Simulation summary

* Si dangling bond (backed by two Si and one Ge) with added H near the interface of nitrided SiO2 on Si0.75Ge0.25(110) strained to Si, 0.7 Å into the Si0.75Ge0.25 from interface 1: HSE06 (remark: one site in one model; a lower structure may be missing; this method missed its lab check) binding energy with respect to atomic H (positive = exothermic binding), q = 0 → 0 3.43 eV, E$_{b}$ vs. free H atom (E$_{F}$ = E$_{V}$ of Si$_{0.75}$Ge$_{0.25}$, positive when bound) 3.43 eV, binding energy relative to an isolated H atom with the Fermi level at midgap of Si$_{0.75}$Ge$_{0.25}$ (positive = bound) 3.43 eV, H binding energy E$_{b}$ (free-atom reference, positive if bound, E$_{F}$ at the Si$_{0.75}$Ge$_{0.25}$ CBM) 3.21 eV
* O-site C with added H close to the a-Al$_{2}$O$_{3}$/a-InGaZn$_{4}$O$_{7}$ interface, 0.3 Å into the amorphous Al2O3 from interface 1: r2SCAN (remark: one site in one model; includes a wider rearrangement of the stack; not checked against measurements) binding energy with respect to atomic H (positive = exothermic binding), q = +4 → +4 2.00 eV, binding energy with respect to atomic H (positive = exothermic binding), q = +3 → +3 3.05 eV, binding energy with respect to atomic H (positive = exothermic binding), q = +2 → +2 1.92 eV, H binding energy with E$_{F}$ at the conduction band edge of a-InGaZn$_{4}$O$_{7}$ (free-atom reference, positive = bound) 2.81 eV
* O-site N with added H close to the a-HfO$_{2}$/a-In$_{2}$O$_{3}$ interface, 0.6 Å into the amorphous In2O3 from interface 1: r2SCAN (remark: one site in one model; includes a wider rearrangement of the stack; the passivant doesn't stay bonded at the defect; not checked against measurements) binding energy with respect to atomic H (positive = exothermic binding), q = +3 → +3 3.47 eV
* Si on Hf's site with added H near the interface of amorphous HfO2 on amorphous InGaZnO4, 2.6 Å into the amorphous HfO2 from interface 1: HISS (remark: one site in one model; includes a wider rearrangement of the stack; not checked against measurements) E$_{bind}$ of H (isolated-atom reference, positive = stable against loss of the atom), E$_{F}$ at the amorphous InGaZnO$_{4}$ VBM 6.07 eV, detachment energy of hydrogen as a free atom when the Fermi level lies at midgap of amorphous InGaZnO$_{4}$ 4.29 eV
* P on Si's site with added H near the interface of nitrided SiO2 on the polar faces of 4H-SiC, 5.8 Å into the 4H-SiC from interface 1, the Si face, (0001), of 4H-SiC against nitrided SiO2: HSE06 (remark: one site in one model; the passivant doesn't stay bonded at the defect; not checked against measurements) hydrogen binding energy referenced to the isolated atom (ε$_{F}$ = E$_{VBM}$ of 4H-SiC, positive if favorable) 1.29 eV
* Mg on Ga's site with added H near the interface of amorphous Al2O3 on β-Ga2O3(-201), 2.2 Å into the β-Ga2O3 from interface 1: r2SCAN (remark: one site in one model; its depth differs with its charge; not checked against measurements) binding energy (positive if bound) relative to a free H atom (Fermi level at the VBM of β-Ga2O3) 5.09 eV, binding energy (positive if bound) relative to a free H atom (Fermi level at mid-gap of β-Ga2O3) 3.58 eV, binding energy (positive if bound) relative to a free H atom (Fermi level at the CBM of β-Ga2O3) 2.07 eV
* an O vacancy with added H near the interface of amorphous Al2O3 on SnO(001), 1.1 Å into the amorphous Al2O3 from interface 1: r2SCAN+rVV10 (remark: one site in one model; not checked against measurements) binding energy with respect to atomic H (positive = exothermic binding), q = 0 → 0 2.31 eV
* Si on Ga's site with added H near the interface of Si3N4 on the polar faces of GaN, 5.9 Å into the GaN from interface 1, the Ga face, (0001), of GaN against Si3N4: HISS (remark: one site in one model; the passivant doesn't stay bonded at the defect; not checked against measurements) binding energy with respect to atomic H (positive = exothermic binding), q = +1 → +1 -0.07 eV, E$_{b}$ vs. free H atom (E$_{F}$ = E$_{V}$ of GaN, positive when bound) 3.19 eV, binding energy relative to an isolated H atom with the Fermi level at midgap of GaN (positive = bound) 1.16 eV
* substitutional S on the Si site with added H near the Si$_{3}$N$_{4}$/Si(001) interface, 3.3 Å into the Si from interface 1: HISS (remark: one site in one model; not checked against measurements) binding energy with respect to atomic H (positive = exothermic binding), q = +2 → +2 1.08 eV, binding energy with respect to atomic H (positive = exothermic binding), q = +1 → +1 2.80 eV, E$_{b}$ vs. free H atom (E$_{F}$ = E$_{V}$ of Si, positive if bound) 1.65 eV, H binding energy with respect to the isolated atom, Fermi energy at the centre of the Si band gap (positive if binding is favourable) 2.35 eV
* gallium dangling bond back-bonded to three N atoms with an H atom added, near the interface of SiO$_{2}$ on GaN(1-100), 0.7 Å into the GaN from interface 2: HISS (remark: one site in one model; a lower structure may be missing; not checked against measurements) binding energy relative to an isolated H atom with the Fermi level at midgap of GaN (positive = bound) 2.10 eV, H binding energy E$_{b}$ (free-atom reference, positive if bound, E$_{F}$ at the GaN CBM) 3.41 eV
* O-site N with added H close to the a-Al$_{2}$O$_{3}$/a-In$_{3}$GaZn$_{2}$O$_{8}$ interface, 6.9 Å into the amorphous In3GaZn2O8 from interface 1: HISS (remark: one site in one model; includes a wider rearrangement of the stack; not checked against measurements) binding energy with respect to atomic H (positive = exothermic binding), q = +3 → +3 3.31 eV, binding energy with respect to atomic H (positive = exothermic binding), q = +1 → +1 3.77 eV
* O-site C with added H close to the a-HfO$_{2}$/a-In$_{3}$GaZn$_{2}$O$_{8}$ interface, 0.5 Å into the amorphous In3GaZn2O8 from interface 1: HSE06 (remark: one site in one model; includes a wider rearrangement of the stack; not checked against measurements) binding energy with respect to atomic H (positive = exothermic binding), q = +2 → +2 1.48 eV, binding energy with respect to atomic H (positive = exothermic binding), q = +1 → +1 2.99 eV, binding energy with respect to atomic H (positive = exothermic binding), q = 0 → 0 3.27 eV